DFT results

Br6 In1 Rb3 [No. 14] | r2SCAN+rVV10 | electron mass parallel to the b-axis: 0.70 mₑ | m$_{e}$* at 13° from the ab-plane normal: 0.77 mₑ | electron effective mass at 13° from the a axis: 0.92 mₑ
Ac2 Tb1 Te6 Tl3 [No. 12] | r2SCAN+rVV10 | electron effective mass at 4° from the a axis: 0.38 mₑ | electron mass parallel to the b-axis: 0.82 mₑ | m$_{e}$* at 4° from the ab-plane normal: 1.3 mₑ
Al2 Eu1 Se4 [No. 66] | r2SCAN+rVV10 | electron effective mass along a: 0.49 mₑ | electron mass parallel to the b-axis: 0.55 mₑ | electron m* (∥ c): 1.3 mₑ
ordered Hf$_{0.5}$Ti$_{0.5}$S$_{2}$ [No. 10] | r2SCAN+rVV10 | electron mass parallel to the b-axis: 0.43 mₑ | electron effective mass at 3° from the a axis: 0.92 mₑ | m$_{e}$* at 3° from the ab-plane normal: 2.3 mₑ